Relaxed structures from a DFT study of interstitial O near the interface of SiO2 on the polar faces of Al0.25Ga0.75N

They can include metastable forms and reference structures, such as a clean host or a free molecule. Learned potentials proposed many of the starting structures, and made any amorphous part.

A periodic cell (Al20Ga59H6N75O74Si33, charge +2), relaxed in r2SCAN:
267
Lattice="11.4786 0 0 -0.4415 11.4701 0 0.8757 -0.6175 24.9292" pbc="T T T"
N 8.506 7.164 0.509
N 2.302 8.824 0.486
N 5.432 8.001 0.611
N 9.419 4.151 0.688
N 6.256 4.894 0.744
N 3.316 5.734 0.718
N 0.163 6.44 0.706
N 7.238 1.911 0.837
N 7.805 10.349 0.825
N 4.596 11.017 0.775
N 1.909 0.421 0.862
N 10.396 1.131 0.925
N 4.146 2.67 0.942
N 1.056 3.399 0.851
N 10.763 9.558 0.86
Ga 11.165 4.697 1.347
Ga 8.049 5.397 1.269
Ga 1.907 7.013 1.286
Ga 10.303 7.705 1.25
Ga 7.236 8.525 1.295
Ga 4.032 9.161 1.335
Al 1.057 10.062 1.291
Ga 6.868 0.114 1.36
Ga 9.036 2.394 1.401
Ga 2.804 3.992 1.42
Al 5.046 6.191 1.353
Al 9.511 10.86 1.447
Ga 3.642 0.919 1.475
Al 0.603 1.665 1.458
Ga 5.922 3.175 1.495
N 10.285 7.723 3.228
N 7.167 8.492 3.25
N 1.111 9.991 3.216
N 6.775 0.09 3.295
N 0.641 1.645 3.325
N 8.98 2.403 3.347
N 11.182 4.688 3.294
N 8.048 5.449 3.253
N 5.024 6.234 3.264
N 1.977 7.014 3.272
N 4.111 9.208 3.284
N 9.451 10.799 3.318
N 3.725 0.861 3.37
N 5.918 3.208 3.408
N 2.827 4.001 3.357
Ga 1.927 0.32 3.934
Ga 10.332 1.128 3.944
Ga 9.403 4.208 3.937
Al 6.332 4.982 3.924
Al 3.277 5.758 3.914
Ga 0.168 6.479 3.896
Ga 8.525 7.226 3.903
Al 5.451 7.98 3.902
Al 2.369 8.756 3.926
Ga 10.786 9.502 3.882
Ga 7.673 10.274 3.931
Ga 7.22 1.88 3.982
Ga 4.141 2.684 3.988
Ga 1.045 3.439 3.958
Ga 4.592 11.015 3.963
N 6.332 4.978 5.823
N 3.243 5.763 5.82
N 5.427 8.03 5.804
N 2.406 8.745 5.842
N 10.781 9.52 5.83
N 1.94 0.344 5.862
N 10.327 1.119 5.879
N 7.198 1.842 5.914
N 4.124 2.659 5.914
N 1.005 3.45 5.891
N 9.45 4.218 5.885
N 0.192 6.457 5.869
N 8.531 7.254 5.86
N 7.63 10.316 5.886
N 4.609 11.011 5.911
Al 1.934 6.985 6.444
Al 6.776 0.092 6.511
Ga 3.706 0.847 6.509
Ga 0.619 1.633 6.502
Ga 8.988 2.404 6.475
Ga 5.911 3.195 6.511
Ga 2.787 3.971 6.478
Al 11.19 4.703 6.47
Ga 8.087 5.47 6.527
Ga 5.02 6.249 6.525
Ga 10.311 7.75 6.48
Ga 7.187 8.513 6.522
Al 4.148 9.256 6.482
Ga 1.057 10.033 6.496
Ga 9.439 10.787 6.471
N 1.935 6.968 8.346
N 6.77 0.112 8.405
N 0.655 1.585 8.443
N 8.984 2.39 8.396
N 2.815 3.928 8.412
N 11.19 4.677 8.36
N 10.285 7.782 8.433
N 4.185 9.238 8.393
N 9.447 10.774 8.409
N 3.68 0.893 8.458
N 5.874 3.233 8.463
N 8.043 5.453 8.484
N 5.067 6.253 8.518
N 7.142 8.49 8.487
N 1.072 10.102 8.456
Ga 10.316 1.107 9.004
Ga 7.215 1.913 9.05
Al 4.124 2.682 8.962
Ga 9.422 4.173 9.035
Ga 0.13 6.472 8.965
Ga 2.387 8.766 8.952
Ga 7.669 10.29 9.037
Al 1.966 0.377 9.085
Ga 1.038 3.397 9.057
Ga 3.28 5.695 9.055
Ga 8.524 7.248 9.125
Ga 10.788 9.548 9.115
Ga 4.567 11.049 9.059
Al 6.326 4.957 9.152
Al 5.428 8.015 9.178
N 4.083 2.743 10.799
N 10.301 1.125 10.906
N 0.154 6.505 10.896
N 2.365 8.696 10.885
N 1.997 0.406 11.031
N 7.256 1.923 10.999
N 0.988 3.317 11.006
N 9.44 4.109 10.951
N 3.203 5.73 11.041
N 7.7 10.298 10.954
N 4.534 11.034 11.043
N 6.318 4.939 11.113
N 8.536 7.255 11.072
N 10.835 9.595 11.123
Al 1.88 6.968 11.229
N 5.346 8.087 11.17
Ga 11.202 4.684 11.544
Ga 6.791 0.122 11.555
Ga 3.81 1.017 11.556
Al 0.551 1.542 11.598
Al 9.017 2.373 11.593
Ga 5.82 3.091 11.602
Ga 1.194 10.071 11.638
Ga 9.432 10.842 11.599
Ga 2.752 3.905 11.661
Ga 8.148 5.421 11.678
Ga 7.211 8.554 11.726
Al 3.944 9.35 11.685
Ga 4.975 6.228 11.826
Ga 10.331 7.753 11.761
O 5.054 1.965 13.035
O 2.632 9.795 13.121
O 11.705 0.939 13.207
H 2.756 3.797 13.189
O 6.944 -0.048 13.323
O 9.317 2.139 13.28
O 11.389 5.139 13.284
H 10.496 7.862 13.29
O 8.702 5.225 13.384
O 7.51 8.925 13.493
O 4.977 6.028 13.644
O 9.076 11.039 13.775
Si 10.293 1.082 13.998
Si 7.483 10.419 14.09
Si 10.089 5.229 14.219
Si 5.18 2.282 14.649
O 3.249 7.71 14.562
Si 2.985 9.295 14.684
O 6.364 3.417 14.757
O 4.39 10.045 14.875
Si 4.106 6.374 14.961
O 3.701 2.744 15.115
O 2.952 5.252 15.229
O 10.078 6.562 15.171
O 10.147 4.007 15.258
O 10.619 1.461 15.53
O 5.57 1.029 15.573
O 6.881 10.49 15.604
O 1.135 3.245 15.713
Si 2.667 3.768 15.823
O 1.899 9.559 15.845
O 7.731 5.603 15.864
Si 5.323 10.926 15.865
Si 11.055 2.954 16.054
Si 7.094 4.088 16.057
O 4.992 6.615 16.335
Si 8.918 6.68 16.287
O 8.624 8.28 16.507
O 10.922 9.647 16.632
O 8.106 3.026 16.739
O 5.889 4.301 17.123
Si 0.962 9.408 17.178
Si 9.476 9.398 17.337
O 4.749 10.585 17.33
O 2.991 3.804 17.382
O 10.59 3.063 17.611
O 8.646 10.769 17.605
Si 5.549 5.792 17.66
O 9.432 6.184 17.741
O 1.073 7.953 17.925
Si 9.024 2.975 18.087
O 1.396 10.557 18.259
O 6.888 6.305 18.474
Si 3.101 4.63 18.744
O 4.359 5.659 18.736
O 9.862 8.913 18.842
Si 5.309 -0.444 18.885
Si 8.44 0.036 18.916
O 8.82 1.594 18.883
Si 8.389 5.789 18.922
O 1.787 5.549 18.956
O 6.865 -0.118 19.05
O 8.527 4.176 19.072
O 4.463 0.919 19.154
Si 1.355 7.071 19.28
Si 1.633 -0.36 19.784
O 3.333 3.454 19.812
O 4.4 9.736 19.78
O 2.062 1.183 20.003
Si 3.536 1.883 20.096
O 2.576 7.792 20.059
Si 9.905 9.843 20.179
O 11.131 10.888 20.202
O 8.866 6.5 20.291
O 11.542 6.909 20.267
O 8.578 10.758 20.25
Si 3.224 9.114 20.713
O 2.086 10.257 20.832
Si 10.153 7.131 21.049
O 9.973 8.723 21.328
O 4.276 1.974 21.536
O 5.876 -0.066 21.724
O 3.67 8.734 22.246
Si 5.279 1.204 22.516
O 10.115 6.456 22.561
Ga 6.307 10.248 22.713
O 6.296 8.479 22.755
O 5.384 4.233 23.23
O 1.613 7.306 23.243
O 6.456 1.951 23.345
O 11.51 4.267 23.289
O 10.23 1.897 23.393
O 8.814 4.096 23.384
O 2.776 4.702 23.351
O 7.424 6.207 23.421
O 1.611 0.88 23.509
O 4.679 6.656 23.534
O 7.822 10.843 23.456
O 4.206 0.564 23.635
O 8.744 8.296 23.62
Si 2.743 8.384 23.557
O 10.4 10.331 23.625
Ga 7.045 3.737 23.711
Ga 1.211 5.573 23.671
Si 8.983 6.702 23.691
Si 6.184 7.246 23.735
O 2 9.84 23.725
Si 10.24 3.449 23.796
Si 4.222 5.103 23.839
Ga 11.338 0.585 23.867
Si 2.776 -0.077 24.015
Si 8.93 9.832 23.987
O 5.174 10.235 24.408
H 8.068 1.276 24.74
H 1.955 2.775 24.754
H 11.595 9.031 24.767
H 5.11 2.039 24.854

A periodic cell (Al20Ga59H6N75O74Si33, charge -2), relaxed in r2SCAN:
267
Lattice="11.4786 0 0 -0.4415 11.4701 0 0.8757 -0.6175 24.9292" pbc="T T T"
N 2.295 8.831 0.374
N 8.468 7.198 0.473
N 4.631 11.13 0.577
N 9.397 4.172 0.686
N 6.236 4.879 0.749
N 3.3 5.735 0.702
N 0.164 6.459 0.708
Ga 4.24 9.208 0.669
N 7.789 10.341 0.83
N 1.887 0.409 0.86
N 10.376 1.141 0.936
N 7.23 1.898 0.877
N 1.034 3.4 0.856
N 10.77 9.571 0.854
N 4.124 2.694 0.96
Ga 10.278 7.717 1.222
Ga 3.752 0.836 1.34
Ga 11.154 4.711 1.341
Ga 8.013 5.43 1.252
Ga 1.946 7.048 1.267
Al 1.089 10.054 1.292
Ga 6.782 0.077 1.378
Ga 9.011 2.403 1.411
Ga 2.793 3.995 1.425
Al 5.023 6.171 1.399
N 5.438 7.95 1.372
Ga 7.233 8.529 1.356
Al 9.487 10.859 1.442
Al 0.603 1.656 1.458
Ga 5.907 3.164 1.506
N 10.289 7.719 3.214
N 1.091 9.988 3.21
N 6.784 0.091 3.324
N 3.724 0.877 3.307
N 0.631 1.646 3.325
N 11.17 4.696 3.29
N 8.033 5.456 3.251
N 4.983 6.117 3.323
N 1.98 7.021 3.261
N 7.263 8.52 3.32
N 9.453 10.812 3.317
N 8.98 2.413 3.358
N 5.918 3.193 3.423
N 2.795 4 3.366
N 4.055 9.294 3.399
Al 5.396 8.016 3.48
Ga 1.958 0.325 3.879
Ga 10.332 1.13 3.929
Ga 4.121 2.666 3.946
Ga 1.031 3.438 3.943
Ga 9.389 4.221 3.922
Al 6.315 4.969 3.937
Al 3.264 5.748 3.926
Ga 0.18 6.492 3.867
Ga 8.53 7.228 3.915
Al 2.397 8.778 3.903
Ga 10.781 9.505 3.856
Ga 7.673 10.283 3.947
Ga 4.565 11.01 3.931
Ga 7.213 1.868 3.973
N 1.94 0.343 5.834
N 6.34 4.962 5.837
N 3.221 5.757 5.835
N 5.434 8.015 5.752
N 10.771 9.517 5.818
N 10.325 1.117 5.873
N 7.2 1.844 5.918
N 4.115 2.659 5.898
N 0.996 3.446 5.884
N 9.448 4.215 5.879
N 0.188 6.45 5.859
N 8.541 7.238 5.874
N 2.371 8.732 5.853
N 7.631 10.324 5.907
N 4.609 11.041 5.925
Al 11.186 4.7 6.449
Al 1.924 6.984 6.434
Al 4.161 9.242 6.365
Al 6.768 0.095 6.494
Ga 3.706 0.845 6.478
Ga 0.622 1.626 6.468
Ga 8.986 2.402 6.454
Ga 5.901 3.189 6.489
Ga 2.784 3.966 6.455
Ga 8.085 5.464 6.52
Ga 5.026 6.279 6.454
Ga 10.31 7.745 6.457
Ga 7.152 8.496 6.455
Ga 1.054 10.032 6.455
Ga 9.433 10.783 6.452
N 11.187 4.668 8.343
N 1.93 6.957 8.349
N 4.187 9.233 8.343
N 6.771 0.114 8.398
N 3.671 0.891 8.448
N 0.653 1.583 8.422
N 8.983 2.388 8.383
N 2.812 3.917 8.399
N 10.286 7.775 8.414
N 1.068 10.102 8.432
N 9.449 10.772 8.399
N 5.869 3.226 8.454
N 8.044 5.443 8.482
N 5.068 6.244 8.497
N 7.144 8.482 8.461
Al 4.12 2.677 8.939
Ga 0.118 6.464 8.94
Ga 2.397 8.77 8.888
Al 1.958 0.373 9.043
Ga 10.315 1.107 8.971
Ga 7.213 1.912 9.024
Ga 1.037 3.395 9.035
Ga 9.421 4.167 9.019
Ga 3.292 5.683 9.017
Ga 7.662 10.277 8.988
Ga 4.564 11.034 8.999
Al 6.322 4.955 9.124
Ga 8.517 7.247 9.093
Al 5.427 8.009 9.118
Ga 10.787 9.538 9.07
N 4.089 2.73 10.781
N 2.37 8.694 10.84
N 10.306 1.123 10.883
N 9.441 4.103 10.936
N 0.157 6.49 10.87
N 7.698 10.291 10.918
N 1.988 0.391 11.001
N 7.26 1.918 10.981
N 0.998 3.31 10.988
N 3.211 5.721 11.018
N 8.543 7.245 11.044
N 4.536 11.022 11.012
N 6.321 4.932 11.097
Al 1.886 6.958 11.141
N 5.348 8.08 11.142
N 10.833 9.576 11.079
Ga 6.796 0.112 11.511
Ga 3.803 0.996 11.481
Ga 11.206 4.676 11.519
Ga 9.438 10.83 11.51
Al 0.554 1.543 11.564
Al 9.023 2.37 11.559
Ga 5.824 3.084 11.574
Ga 8.165 5.41 11.65
Al 3.95 9.334 11.641
Ga 1.184 10.047 11.561
Ga 2.754 3.896 11.653
Ga 10.335 7.739 11.74
Ga 7.221 8.539 11.675
Ga 4.979 6.218 11.789
O 5.075 1.982 13.032
O 2.663 9.748 13.104
O 11.716 0.967 13.188
H 2.801 3.786 13.173
O 6.952 -0.064 13.286
O 9.304 2.128 13.255
O 11.394 5.135 13.264
H 10.537 7.853 13.255
O 8.697 5.266 13.37
O 7.53 8.913 13.45
O 4.991 6.026 13.623
O 9.093 11.034 13.76
Si 10.294 1.079 13.962
Si 7.509 10.407 14.035
Si 10.084 5.24 14.181
Si 5.209 2.277 14.636
O 3.281 7.695 14.6
Si 3.002 9.276 14.67
O 6.386 3.417 14.758
O 4.39 10.051 14.892
Si 4.146 6.358 14.954
O 3.737 2.719 15.153
O 10.147 3.999 15.212
O 2.999 5.234 15.247
O 10.101 6.549 15.173
O 10.624 1.46 15.499
O 5.619 1.02 15.555
O 6.92 10.47 15.555
O 1.15 3.239 15.662
Si 2.686 3.75 15.819
O 1.894 9.524 15.823
Si 5.376 10.917 15.84
O 7.752 5.59 15.866
Si 11.064 2.959 16.003
Si 7.116 4.083 16.055
O 5.044 6.599 16.321
Si 8.945 6.663 16.283
O 8.637 8.263 16.51
O 10.928 9.635 16.64
O 8.129 3.016 16.73
O 5.906 4.28 17.12
Si 0.973 9.379 17.172
Si 9.475 9.385 17.346
O 4.883 10.564 17.326
O 2.94 3.776 17.392
O 10.622 3.081 17.568
O 8.624 10.746 17.609
Si 5.579 5.778 17.658
O 9.461 6.165 17.732
O 1.075 7.933 17.942
Si 9.063 2.98 18.069
O 1.439 10.543 18.219
O 6.924 6.282 18.442
Si 3.113 4.608 18.749
O 4.363 5.636 18.697
O 9.873 8.908 18.843
Si 5.373 -0.445 18.878
Si 8.479 0.042 18.94
O 8.896 1.591 18.853
Si 8.416 5.79 18.925
O 1.804 5.53 18.985
O 6.902 -0.044 19.125
O 4.491 0.913 19.055
O 8.559 4.169 19.057
Si 1.384 7.061 19.313
Si 1.697 -0.395 19.76
O 3.384 3.426 19.805
O 4.442 9.757 19.757
O 2.121 1.153 19.97
O 2.645 7.78 20.017
Si 3.6 1.847 20.06
Si 9.951 9.839 20.183
O 8.661 10.793 20.25
O 11.192 10.867 20.16
O 8.941 6.487 20.265
O 11.586 6.901 20.316
Si 3.315 9.082 20.709
O 2.145 10.213 20.784
Si 10.173 7.127 21.09
O 6.145 7.494 21.266
O 10.05 8.728 21.324
O 4.388 1.872 21.459
O 5.793 -0.284 22.069
O 3.645 8.7 22.253
Si 5.267 1.144 22.585
O 10.024 6.48 22.588
Si 6.014 7.243 22.77
O 5.307 4.123 23.238
O 1.526 7.307 23.181
O 11.451 4.305 23.267
O 6.465 1.922 23.352
O 10.21 1.926 23.383
O 8.759 4.097 23.374
O 2.724 4.651 23.378
O 7.284 6.274 23.437
O 4.612 6.576 23.406
O 8.215 -0.575 23.492
O 1.544 0.882 23.502
Si 2.663 8.375 23.528
O 8.636 8.357 23.514
Ga 6.037 10.383 23.522
O 1.971 9.868 23.645
O 10.339 10.345 23.617
O 4.119 0.654 23.697
Ga 6.995 3.745 23.738
Ga 1.188 5.574 23.686
Si 8.83 6.767 23.677
Si 10.194 3.476 23.797
Si 4.191 5.077 23.824
O 5.924 8.578 23.787
Ga 11.279 0.592 23.892
Si 2.716 -0.06 24.029
Si 8.859 9.855 23.992
H 8.057 1.255 24.781
H 1.944 2.781 24.76
H 11.59 9.052 24.763
H 5.088 2.113 24.875

A periodic cell (Al20Ga59H6N75O74Si33), relaxed in r2SCAN:
267
Lattice="11.4786 0 0 -0.4415 11.4701 0 0.8757 -0.6175 24.9292" pbc="T T T"
N 2.319 8.847 0.438
N 8.504 7.175 0.486
N 3.342 5.798 0.6
N 9.429 4.155 0.665
N 6.27 4.891 0.698
N 0.188 6.453 0.683
N 7.242 1.895 0.831
N 1.068 3.424 0.827
N 5.474 8.06 0.825
N 10.764 9.577 0.85
N 7.794 10.384 0.797
N 1.926 0.443 0.855
N 10.424 1.151 0.915
N 4.135 2.711 0.898
N 4.577 11.107 0.912
Ga 8.052 5.401 1.245
Ga 1.952 7.057 1.24
Ga 10.322 7.718 1.225
Ga 11.176 4.71 1.328
Al 5.057 6.207 1.277
Ga 7.287 8.572 1.346
Ga 4.072 9.384 1.298
Al 1.072 10.093 1.277
Ga 6.747 0.089 1.359
Ga 3.757 0.883 1.409
Ga 9.029 2.388 1.381
Ga 2.831 4.034 1.356
Al 9.502 10.886 1.429
Al 0.642 1.68 1.45
Ga 5.917 3.167 1.468
N 8.059 5.469 3.23
N 5.04 6.26 3.211
N 1.99 7.04 3.234
N 10.297 7.738 3.205
N 1.119 10.013 3.201
N 6.821 0.119 3.337
N 0.645 1.674 3.316
N 8.992 2.426 3.329
N 2.835 4.049 3.309
N 11.189 4.711 3.272
N 7.202 8.52 3.286
N 4.104 9.234 3.32
N 9.464 10.82 3.302
N 3.711 0.923 3.373
N 5.924 3.23 3.385
Ga 1.953 0.357 3.905
Ga 10.342 1.152 3.923
Ga 1.064 3.468 3.925
Ga 9.412 4.225 3.913
Al 6.335 5.004 3.889
Al 3.292 5.791 3.876
Ga 0.188 6.5 3.863
Ga 8.541 7.239 3.897
Al 5.446 8.019 3.872
Al 2.388 8.782 3.906
Ga 10.799 9.525 3.856
Ga 7.687 10.312 3.944
Ga 4.59 11.058 3.896
Ga 7.228 1.9 3.966
Ga 4.134 2.709 3.957
N 1.94 0.358 5.848
N 6.339 4.996 5.797
N 3.252 5.784 5.792
N 0.202 6.467 5.845
N 5.439 8.04 5.789
N 2.402 8.754 5.833
N 10.784 9.529 5.812
N 10.331 1.133 5.863
N 7.204 1.868 5.909
N 4.129 2.688 5.898
N 1.015 3.468 5.865
N 9.457 4.231 5.866
N 8.543 7.259 5.853
N 7.642 10.329 5.9
N 4.612 11.035 5.892
Al 11.198 4.713 6.447
Al 1.94 6.997 6.423
Al 4.156 9.278 6.438
Al 6.774 0.11 6.483
Ga 3.714 0.864 6.469
Ga 0.627 1.649 6.474
Ga 8.992 2.417 6.457
Ga 5.913 3.215 6.49
Ga 2.794 3.99 6.455
Ga 8.093 5.478 6.511
Ga 5.028 6.266 6.498
Ga 10.321 7.758 6.459
Ga 7.195 8.521 6.503
Ga 1.061 10.049 6.466
Ga 9.448 10.8 6.457
N 11.192 4.677 8.338
N 1.937 6.966 8.33
N 6.77 0.121 8.389
N 3.679 0.9 8.437
N 0.657 1.594 8.422
N 8.986 2.396 8.381
N 2.816 3.935 8.394
N 10.289 7.778 8.414
N 4.191 9.242 8.365
N 1.073 10.106 8.433
N 9.451 10.779 8.399
N 5.876 3.243 8.451
N 8.044 5.454 8.473
N 5.071 6.256 8.5
N 7.147 8.49 8.476
Al 4.124 2.689 8.937
Ga 0.126 6.469 8.949
Ga 2.392 8.772 8.907
Al 1.965 0.382 9.05
Ga 10.32 1.117 8.977
Ga 7.216 1.92 9.028
Ga 1.04 3.403 9.043
Ga 9.425 4.175 9.022
Ga 3.287 5.695 9.035
Ga 7.664 10.294 9.006
Ga 4.567 11.054 9.024
Al 6.329 4.963 9.14
Ga 8.525 7.248 9.113
Ga 10.789 9.543 9.079
Al 5.431 8.017 9.151
N 4.087 2.736 10.777
N 2.367 8.694 10.843
N 10.303 1.124 10.886
N 9.437 4.105 10.938
N 0.159 6.486 10.883
N 7.693 10.292 10.934
N 1.992 0.392 11.009
N 7.256 1.917 10.988
N 0.997 3.309 10.993
N 3.209 5.727 11.025
N 4.532 11.023 11.027
N 6.316 4.938 11.11
N 8.541 7.242 11.063
N 10.831 9.574 11.086
Al 1.883 6.961 11.174
N 5.346 8.077 11.157
Ga 6.792 0.115 11.539
Ga 3.805 1.008 11.505
Ga 11.202 4.67 11.53
Ga 9.438 10.831 11.517
Al 0.552 1.538 11.575
Al 9.022 2.37 11.569
Ga 5.819 3.084 11.574
Ga 1.181 10.049 11.578
Ga 2.752 3.897 11.659
Ga 8.163 5.404 11.673
Ga 7.219 8.54 11.699
Al 3.944 9.332 11.654
Ga 4.972 6.215 11.82
Ga 10.336 7.739 11.756
O 5.045 1.953 13.025
O 2.626 9.693 13.118
O 11.7 0.93 13.189
H 2.807 3.802 13.179
O 6.934 -0.063 13.316
O 9.304 2.115 13.264
O 11.364 5.082 13.288
H 10.54 7.838 13.273
O 8.667 5.204 13.398
O 7.496 8.906 13.478
O 4.946 6.026 13.657
O 9.066 11.016 13.79
Si 10.281 1.052 13.97
Si 7.479 10.4 14.067
Si 10.057 5.18 14.208
Si 5.162 2.233 14.635
O 3.22 7.652 14.695
Si 2.969 9.238 14.686
O 6.347 3.363 14.784
O 4.378 9.992 14.855
Si 4.107 6.318 15.003
O 3.686 2.671 15.137
O 10.062 6.499 15.193
O 10.123 3.963 15.274
O 2.974 5.183 15.302
O 10.611 1.414 15.512
O 5.559 0.978 15.559
O 6.871 10.451 15.594
O 1.123 3.203 15.743
O 1.876 9.549 15.846
Si 5.308 10.876 15.835
Si 2.666 3.693 15.859
O 7.722 5.504 15.919
Si 11.036 2.902 16.047
Si 7.087 3.993 16.09
Si 8.911 6.586 16.303
O 5.017 6.522 16.379
O 8.578 8.185 16.535
O 10.891 9.538 16.64
O 8.089 2.91 16.77
O 5.896 4.194 17.174
Si 0.947 9.359 17.174
Si 9.446 9.297 17.337
O 4.705 10.535 17.297
O 2.986 3.68 17.426
O 10.576 2.96 17.618
O 8.631 10.68 17.638
Si 5.556 5.688 17.7
O 9.435 6.104 17.763
O 1.109 7.923 17.954
Si 9.02 2.873 18.107
O 1.311 10.543 18.244
O 6.891 6.201 18.528
Si 3.095 4.523 18.78
O 4.365 5.537 18.775
Si 4.782 10.993 18.845
Si 8.372 -0.053 18.904
O 8.812 1.485 18.926
O 1.792 5.476 18.937
Si 8.405 5.699 18.949
O 9.808 8.828 18.852
O 6.804 -0.205 19.009
O 4.416 0.902 19.096
O 8.542 4.08 19.091
Si 1.391 7 19.288
Si 1.54 -0.431 19.787
O 4.276 9.737 19.758
O 3.285 3.366 19.882
O 2.056 1.069 20.076
O 2.634 7.67 20.08
O 10.989 10.898 20.134
Si 3.528 1.793 20.153
Si 9.857 9.754 20.18
O 8.907 6.41 20.308
O 11.571 6.851 20.263
O 8.401 10.564 20.296
Si 3.165 9.048 20.733
O 1.897 10.061 20.795
Si 10.191 7.051 21.067
O 10.01 8.656 21.319
O 4.329 1.8 21.547
O 5.997 -0.157 21.59
O 6.456 8.342 21.839
Ga 6.819 10.115 21.878
O 3.651 8.759 22.267
Si 5.378 1.013 22.51
O 10.159 6.418 22.578
Si 6.236 7.305 23.039
O 4.801 6.555 23.139
O 5.39 4.093 23.223
O 7.468 6.222 23.239
O 1.606 7.308 23.212
O 6.534 1.841 23.285
O 8.822 4.042 23.344
O 11.535 4.259 23.271
O 2.809 4.73 23.256
O 7.762 10.698 23.278
O 10.295 1.889 23.358
O 1.685 0.891 23.481
O 4.321 0.326 23.595
O 8.804 8.3 23.551
Si 2.699 8.41 23.577
O 10.365 10.371 23.604
Ga 7.064 3.633 23.691
Si 4.28 5.102 23.712
Ga 1.242 5.565 23.662
Si 8.99 6.714 23.676
O 1.935 9.849 23.713
Si 10.262 3.436 23.779
Ga 11.406 0.589 23.877
Si 2.826 -0.091 24.023
Si 8.901 9.832 23.976
O 6.262 8.176 24.444
H 8.039 1.244 24.737
H 1.955 2.778 24.73
H 5.104 2.065 24.811
H 11.595 9.057 24.758
